First-principles data

(-111)-oriented monoclinic HfO2 with a hydroxylated surface holding 2.3 terminal OH, 2.3 bridged OH and 2.3 H2O per square nanometre, surface O atom (bonded to 2 H and Hf; donating an H bond to O; level with the surface's top heavy atom; one of 3 alike) | PBEsol ΔSCF on r2SCAN+rVV10 geometries (remark: its lab check passed, but had no case like this) | O 1s core ionization energy (vacuum-level reference, calibrated using one measured peak) 537.88 eV | O 1s BE shift from the substrate signal 3.00 eV
(101) surface of α-cristobalite SiO2 with a single-silanol density of 4.9 nm⁻², surface O atom (bonded to H and Si, and to Ta of the adsorbate; donating an H bond to O; level with the adsorbate-free surface's top heavy atom) beside the adsorbed product of the step Ta-O-H* + Hf(NMe2)4 → Ta-O-Hf(NMe2)3* + HNMe2 (earlier: TaCl5 binds at O-H and loses Cl as HCl, then H2O replaces the grafted group's Cl with OH, releasing HCl (four times)), surface concentration Γ = 0.61 nm⁻² | r2SCAN ΔSCF on r2SCAN+rVV10 geometries (remark: its lab check passed, but had no case like this; the product may have lower forms) | O 1s BE (vs. E_vac of the adsorbate-free surface, one-point calibration to experiment) 538.47 eV | O 1s BE shift from the substrate signal 0.50 eV | ΔBE_initial(O 1s) vs. substrate peak 0.33 eV | final-state (screening) contribution to the O 1s binding energy shift from the substrate line 0.17 eV
amorphous Al2O3 surface at a coverage of 7.2 OH per nm², surface O atom (bonded to 3 Al; accepting an H bond from O; 2.9 Å below the adsorbate-free surface's top heavy atom) beside intact adsorbed AlCl3, surface concentration Γ = 0.90 nm⁻² | PBEsol ΔSCF on r2SCAN+rVV10 geometries (remark: its lab check passed, but had no case like this; one small patch, and a learned potential made the glass; the surface is metastable, as it has a lower form; a bond of the surface opens) | O 1s BE (vs. E_vac of the adsorbate-free surface, one-point calibration to experiment) 536.00 eV | O 1s BE shift from the substrate signal -0.05 eV